Calculated properties

compound & space group & case & method & remark & result \\
\hline
regular In–O bond near the interface between amorphous In₂O₃ and amorphous HfO₂ on top of it & - & 0.5 Å into the amorphous In2O3 from interface 1, total charge 0, reaction: among the atoms of In-O + H2, a step that breaks In-O, In-O, In-O, In-O, In-O, In-O and H-H and forms In-O, In-O, In-O, In-H, In-H, In-O, In-O, In-O and O-H & HISS + transition-state theory with a kT/h prefactor & one path at one site in one model; a more direct path may be much lower; may include a change elsewhere in the stack; not checked against measurements & log10 of the zero-point-corrected forward rate per second (at 125 °C) 1.4; log10 of the zero-point-corrected forward rate per second (at 400 °C) 6.3; log10 of the zero-point-corrected reverse rate per second (at 125 °C) -9.9; log10 of the zero-point-corrected reverse rate per second (at 400 °C) -0.3 \\
amorphous Ga-Zn oxide (Ga:Zn = 1:2) & - & O atom (bonded to 1 Ga and 3 Zn; 3.69 Å from the defect) at interstitial H (charge +1; as a hydroxyl; nearest metals Zn at 2.5 Å, Zn at 2.5 Å, Zn at 2.5 Å, Zn at 2.9 Å and Ga at 2.9 Å) & r2SCAN & such values missed their lab check; a learned potential made the glass & quadrupole coupling C_Q of ¹⁷O 3.28 MHz; field-gradient asymmetry η 0.56 \\
H₂O₂-mediated Al–O bond scission in the Al₂O₃ model cluster Al(OH)F(H₂O)-OAl(OH)₂(H₂O) in water without cleavage of the etchant's O–O bond & - & 3 further explicit waters, etchant at 1 mol/L, a path on which the metal first binds the new group & ωB97M-V/SMD//B3LYP-D4 & this method missed its lab check; includes the metal's uptake of water; the metal may hold too few waters; forms with a further bridge, which can be much lower, were left out & Gibbs energy of the reactant complex relative to the separated reactants (25 °C) -4.5 kJ/mol; Gibbs energy of the first transition state relative to the separated reactants (Al-O forms, 25 °C) 1.2 kJ/mol; Gibbs energy of the first intermediate relative to the separated reactants (with the bond whole and a new group other than water on the metal, 25 °C) -14.2 kJ/mol; Gibbs energy of the second transition state relative to the separated reactants (3 H transfers, 25 °C) 11.3 kJ/mol; Gibbs energy of the second intermediate relative to the separated reactants (with the bond whole and a new group other than water on the metal, 25 °C) -21.6 kJ/mol; Gibbs energy of the third transition state relative to the separated reactants (Al-O breaks, 25 °C) 24.2 kJ/mol \\
Mn on Mo's site in free-standing monolayer 2H-MoSe2 & - & - & HSE06 & such values missed their lab check & transition level above valence band (+1/0) 0.55 eV; transition level below conduction band (+1/0) 1.42 eV; transition level relative to the vacuum level (+1/0) -5.17 eV; transition level above valence band (0/-1) 1.35 eV; transition level below conduction band (0/-1) 0.63 eV; transition level relative to the vacuum level (0/-1) -4.38 eV \\
wurtzite Al0.75Sc0.25N with C on 2.08% of the anion sites and O on 2.08% of the anion sites & - & stress-free, one quasi-random Al36Sc12CN46O cell, single domain & r2SCAN+rVV10 & not checked against measurements & piezoelectric constant e33 2.39 C/m²; piezoelectric constant e31 -0.75 C/m²; piezoelectric constant e15 -0.26 C/m²; piezoelectric constant e31,f of a clamped film -2.01 C/m² \\
beta-Si₃N₄ & - & As_{N}, charge -1, spin 1/2, on the N site with 3 Si at a mean 1.74 Å, about C1 symmetry, nucleus: Si with 4 N at 1.70 to 1.73 Å, 4.75 Å from the atom with the most spin & r2SCAN on HSE06 geometries & this charge is never the stable one; the isotropic part lacks core polarization & isotropic ²⁹Si hyperfine coupling a -75.6 MHz; axial ²⁹Si hyperfine coupling b (A∥ = a + 2b) -3.50 MHz \\
rock-salt LaS & Fm-3m & - & RPBE + Boltzmann transport with electron-phonon scattering & the same calculation in r2SCAN missed its lab check; without dispersion, so weakly bound layers or chains may lie too far apart & phonon-limited resistivity at 295 K 19.6 μΩ cm; electron mean free path at 295 K, as ρλ over the phonon-limited resistivity 5.91 nm \\
F_O in amorphous Ga-Zn oxide (Ga:Zn = 1:1) & - & at an O site originally bonded to Ga at 1.83 Å, Ga at 1.88 Å, Zn at 1.99 Å, Fermi level at the conduction band minimum, against ½F2 and ½O2 & HSE06 (relaxed in HSE06) & a learned potential made the glass; not checked against measurements; one site in one model; includes a lasting rearrangement of the glass & formation energy (charge -1) 0.01 eV \\
adsorbed C₂H₄ on alpha-quartz SiO₂(0001), 9.7 geminal SiOH/nm² & - & coverage 0.70 per nm², intact & HSE06-D3//r2SCAN+rVV10 & the same calculation in r2SCAN+rVV10 missed its lab check & adsorption energy (negative if bound) -0.23 eV \\
amorphous HfO₂ with 6.7×10¹⁴ OH/cm² & - & reaction C3H9OSi* + H* → C3H10OSi at a full inhibitor layer of (diethylamino)trimethylsilane (bound by SiMe3(NEt2) + H* → SiC3H9* + C4H11N; 2.5 per nm²), 1.19 nm² cell & optB88-vdW//r2SCAN+rVV10 & r2SCAN+rVV10 missed its lab check on layers' densities and losses; one patch of a glass that a learned potential made & activation barrier 1.19 eV; reaction energy (to the adsorbed products) 1.02 eV; reaction energy (to the separated products) 2.05 eV; desorption energy of the gaseous product 1.04 eV \\
H₂O on clean GaN(101̄0) & - & coverage 1.01 per nm², reacted: split into OH (on Ga) and H (on N), 1 O-H bond opened & r2SCAN+rVV10 & not checked against measurements & reactive adsorption energy from the gas (negative if exothermic) -2.49 eV \\
Cl on O's site in amorphous In-Ga-Zn oxide (In:Ga:Zn = 5:1:6) & - & at an O site originally bonded to Ga at 1.82 Å, In at 2.13 Å, In at 2.19 Å, Fermi level at the conduction band minimum, against ½Cl2 and ½O2 & HSE06 & a learned potential made the glass; not checked against measurements; one site in one model; in a larger cell the conduction band may take its electrons & formation energy (charge -1) 4.42 eV \\